DFT results

Q: What does DD-RSH-CAM give for K at an interstitial site in monoclinic As₂Te₃ (remark: this charge state isn't settled)?
A: The closest potassium–arsenic distance, charge state +1 is 2.93 angstrom.